DFT results

Q: What does LAK on r²SCAN geometries give for a Ga atom (bonded to 4 O; 3.26 Å from the defect) at an O vacancy holding one H (charge +1; as H on metal; the missing O was bonded to 1 In and 3 Zn; nearest metals Zn at 1.8 Å, Zn at 2.0 Å, In at 2.2 Å, Zn at 2.6 Å and Ga at 3.3 Å) in InGaZnO4 in the amorphous phase (remark: such values missed their lab check; a learned potential made the glass; the sign means little, as η is near 1)?
A: The quadrupole coupling C_Q of ⁷¹Ga is 10.6 MHz.